Calculated properties

bare Cu(111), Sn atom (bonded to 4 O, and to Cu of the surface) of intact adsorbed Sn(OMe)4, coverage 1.14 per nm² | RPBE ΔSCF on r2SCAN+rVV10 geometries (remark: its lab check passed, but had no case like this; partly dissociated, with a bond stretched by over 18%; its calibration, in a metal, may not carry over) | EB(Sn 3d5/2) (EF = 0, calibrated to one experimental line) 485.41 eV